First-principles data

With r²SCAN, we obtain for MgB2C2 (space group Cmce) a K_0 of 166 GPa. Calculations on Ca3SiO5 (space group P4/ncc, no. 130) with r²SCAN yield a K_0 of 54 GPa. Calculations on MgVS2 (space group R-3m, no. 166) with r2SCAN+rVV10 yield a K_0 of 89 GPa. With r²SCAN, we obtain for Gd2Bi4O9 (space group I4/m, no. 87) a K_0 of 53 GPa. With r2SCAN+rVV10, we obtain for Zn2SI2 (space group P3m1) a K_0 of 33 GPa. With r²SCAN, we obtain for GaAsO4 (space group I-4) a K_0 of 25 GPa. With r2SCAN+rVV10, we obtain for Bi2Be2SiO7 (space group P-421m, no. 113) a K_0 of 121 GPa. With r²SCAN, we obtain for WSi2 (space group Fddd, no. 70) a K_0 of 235 GPa. Experiment gives WSi2 (I4/mmm) a bulk modulus of 222 GPa. Calculations on InGaTeO6 (space group P321, no. 150) with r²SCAN yield a K_0 of 181 GPa. Calculations on K2VSbSe2S3 (space group Pm, no. 6) with r2SCAN+rVV10 yield a K_0 of 15 GPa. With r²SCAN, we obtain for BaScO3 (space group Pm-3m, no. 221) a K_0 of 127 GPa. With r2SCAN+rVV10, we obtain for GaTi2VO8 (space group P2/c, no. 13) a K_0 of 216 GPa. With r2SCAN+rVV10, we obtain for Ra4SnAs4 (space group P42/nmc, no. 137) a K_0 of 37 GPa. With r2SCAN+rVV10, we obtain for MgZn2Al2Te6 (space group C2, no. 5) a K_0 of 37 GPa. With r2SCAN+rVV10, we obtain for Co2Si3Te3 (space group R-3, no. 148) a K_0 of 105 GPa. With r²SCAN, we obtain for TiTaGeSi3 (space group C2, no. 5) a K_0 of 163 GPa. With PBEsol, we obtain for V11Se16 (space group P-1, no. 2) a K_0 of 82 GPa. Calculations on CsIn4As3Se2 (space group P-4m2, no. 115) with r2SCAN+rVV10 yield a K_0 of 42 GPa. Calculations on Mg5W2N7 (space group P-1) with r²SCAN yield a K_0 of 175 GPa. Calculations on MnFeAl12 (space group Amm2, no. 38) with r²SCAN yield a K_0 of 104 GPa. With r2SCAN+rVV10, we obtain for CaAl2Si2-type BaCd2As2 a K_0 of 53 GPa. With r²SCAN, we obtain for MnScHf3N5 (space group P3m1, no. 156) a K_0 of 221 GPa. Calculations on SbO(PO4) (space group C2/c, no. 15) with r2SCAN+rVV10 yield a K_0 of 101 GPa. Calculations on Pt3InGa5 (space group Imm2) with r²SCAN yield a K_0 of 127 GPa.